Calculated properties

Calculations on C18H8N4O2 in No. 12 (-1% axial strain in the [100] direction) with HSE06+D3(BJ) yield a theoretical band gap of 2.79 eV. With r²SCAN, we obtain for lutetium polonide (LuPo) in No. 194 (remark: without LO-TO splitting) a highest phonon wavenumber at q = 0 (without LO–TO splitting) of 121 cm^-1. With r²SCAN, we obtain for AlGaIn6N6P2 in Cm a ρ_calc of 5.897 g/cm^3, a mean NN distance of 2.103 Å, a lattice constant a of 11.64 Å, a unit-cell edge length b of 7.084 Å, a unit cell dimension c of 8.440 Å and a ∠(a, c) of the conventional cell of 131.1 °. With SCAN+rVV10, we obtain for CsRb2IrO4 in No. 119 a largest local magnetic moment (spin contribution) of 0.945 Bohr magnetons. Calculations on Li8Cu in No. 139 with r²SCAN yield a lattice constant a of 8.759 Å, a ρ_calc of 1.245 g/cm^3, a mean NN distance of 2.766 Å and a distance from copper to the closest atom in its first coordination shell of 2.807 Å. With r²SCAN, we obtain for CdAlInS2Te2 in No. 5 a ρ_calc of 4.586 g/cm^3, a mean NN distance of 2.446 Å, a lattice constant a of 8.423 Å, a unit-cell edge length b of 11.04 Å, a unit cell dimension c of 6.056 Å and a ∠(a, c) of the conventional cell of 132.5 °. Calculations on Sr3Ca3Si10 in C2 with HSE06 yield an atomic volume of 22.9 Å³ per atom. Calculations on B4NPAs2 in P-4m2 with MACE-MPA-0 (machine-learned potential) (remark: doubtful: it relaxed to a cell whose proportions differ from the given one's by over 8%) yield a minimum optical phonon frequency ω_min at the Γ point (imaginary modes negative) of 151.5 cm^-1. Calculations on TiNbC in No. 164 (ordered, space group P-3m1, 25% unlike pairs) with vdW-DF-cx yield a density of electronic states g(E) within roughly 0.4 eV on either side of the Fermi level of 0.778 states/eV per atom. With PBEsol, we obtain for La6GaPb2 in No. 38 (remark: doubtful: it relaxed to a cell whose proportions differ from the given one's by over 8%) an E_form of -0.49 eV/atom. With PBEsol, we obtain for IrPt2PdSi4 in No. 6 (-2.4% axial strain in the [001] direction) a lattice constant a of 5.502 Å, a unit-cell edge length b of 3.611 Å, a unit cell dimension c of 5.830 Å, a ρ_calc of 11.49 g/cm^3, a mean NN distance of 2.405 Å and a distance from iridium to the closest atom in its first coordination shell of 2.395 Å. With PBEsol, we obtain for TaPd2Cu in I4/mmm (remark: without LO-TO splitting) a highest phonon wavenumber at q = 0 (without LO–TO splitting) of 226 cm^-1.